DFT results

* In4P3N (#160): PBEsol DOS within ~0.2 eV of EF 0.065 states/eV per atom
* BaAg2P2 (#139), on the lattice of BaCu2P2: optB88-vdW DOS within ~0.2 eV of EF 0.459 states/eV per atom
* hexagonal MgB2, +1.5% uniaxial strain along [11-20]: mBEEF DOS within ~0.2 eV of EF 0.216 states/eV per atom, mean Fermi velocity ⟨vF⟩ 8.603 10⁵ m/s, energy relative to the unstrained structure 2.604 meV atom⁻¹, applied uniaxial stress (σ > 0 for tension) 6.355 GPa
* Zr4N3 (#65): optB88-vdW DOS within ~0.2 eV of EF 0.410 states/eV per atom
* In2CoNiSb2 (#160), +1% biaxial strain in the (10-10) plane, other dimensions held: r2SCAN DOS within ~0.2 eV of EF 0.318 states/eV per atom, energy relative to the unstrained structure 2.730 meV atom⁻¹, direction-averaged in-plane stress σip (positive for tension) 2.138 GPa
* Pt3Ni2In (#123), on the lattice of Pt3Ni2Au: vdW-DF-C09 DOS within ~0.2 eV of EF 1.145 states/eV per atom, spin polarization near EF -47.16 %, highest spin magnetic moment among all atomic sites 0.567 μB
* NbCu2 (I4/mmm), on the lattice of NbPt2: HSE06 DOS within ~0.2 eV of EF 0.602 states/eV per atom, mean Fermi velocity ⟨vF⟩ 4.025 10⁵ m/s
* Co2InGe2 (P-3m1): r2SCAN DOS within ~0.2 eV of EF 0.341 states/eV per atom
* Pb2HgSnS4 (#25): HSE06 DOS within ~0.2 eV of EF 0.055 states/eV per atom
* RhCuAl2 (#186): LDA DOS within ~0.2 eV of EF 0.374 states/eV per atom
* In2NiCu (#123), on the lattice of Mg2NiCu: r2SCAN DOS within ~0.2 eV of EF 0.222 states/eV per atom, mean Fermi velocity ⟨vF⟩ 10.83 10⁵ m/s, Drude plasma energy ħω_p averaged over directions 7.044 eV, basal-plane Drude plasma energy ħω_p 7.194 eV, intraband plasma energy for polarisation parallel to the c axis 6.733 eV, directionally averaged resistivity–mean free path product 11.17 10⁻¹⁶ Ω m²
* ZrCd2 (#70), on the lattice of ZrSn2: PBEsol DOS within ~0.2 eV of EF 1.161 states/eV per atom, Drude plasma energy ħω_p averaged over directions 3.363 eV, directionally averaged resistivity–mean free path product 14.12 10⁻¹⁶ Ω m²
* Li3Ga (#225), -3.6% biaxial strain in the (110) plane: r2SCAN DOS within ~0.2 eV of EF 0.358 states/eV per atom, mean Fermi velocity ⟨vF⟩ 8.752 10⁵ m/s, energy relative to the unstrained structure 9.435 meV atom⁻¹, direction-averaged in-plane stress σip (positive for tension) -2.928 GPa
* Y2ZnGa (Amm2): r2SCAN DOS within ~0.2 eV of EF 0.856 states/eV per atom, mean Fermi velocity ⟨vF⟩ 2.989 10⁵ m/s, Drude plasma energy ħω_p averaged over directions 3.242 eV, directionally averaged resistivity–mean free path product 18.56 10⁻¹⁶ Ω m²
* Ti3B4 (#71): rSCAN DOS within ~0.2 eV of EF 0.316 states/eV per atom
* Ti2MoAl2 (Amm2): AM05 DOS within ~0.2 eV of EF 0.769 states/eV per atom
* Sr2Pd3Ge (#166): vdW-DF-cx DOS within ~0.2 eV of EF 0.464 states/eV per atom
* HfCuAl (#71), on the lattice of HfCuZn: r2SCAN DOS within ~0.2 eV of EF 0.694 states/eV per atom, Drude plasma energy ħω_p averaged over directions 4.698 eV, directionally averaged resistivity–mean free path product 10.21 10⁻¹⁶ Ω m²
* ZrRu2Sn (#225), +1% biaxial strain in the (001) plane, other dimensions held: rev-vdW-DF2 DOS within ~0.2 eV of EF 0.123 states/eV per atom, energy relative to the unstrained structure 4.684 meV atom⁻¹, direction-averaged in-plane stress σip (positive for tension) 4.286 GPa
* In3BN4 (P-43m): SOGGA DOS within ~0.2 eV of EF 0.045 states/eV per atom, shear modulus (VRH average) 78.81 GPa, VRH-averaged elastic modulus E 205.7 GPa, C11 246.2 GPa, C12 140.8 GPa, C44 103.2 GPa
* ZnZr2N (#160): LDA DOS within ~0.2 eV of EF 0.667 states/eV per atom, mean Fermi velocity ⟨vF⟩ 2.985 10⁵ m/s
* TaMoRu3Co3 (#99): PBEsol DOS within ~0.2 eV of EF 0.871 states/eV per atom, shear modulus (VRH average) 154.4 GPa, VRH-averaged elastic modulus E 394.5 GPa, C11 435.2 GPa, C12 225.0 GPa, C13 226.8 GPa
* B2 CoSi, -2.25% biaxial strain in the (001) plane: r2SCAN+SOC DOS within ~0.2 eV of EF 0.443 states/eV per atom, highest spin magnetic moment among all atomic sites 0.797 μB, largest single-atom μ_orb (magnitude) 0.014 μB
* HgHfPd (#129), on the lattice of MgHfPd: HSEsol DOS within ~0.2 eV of EF 0.427 states/eV per atom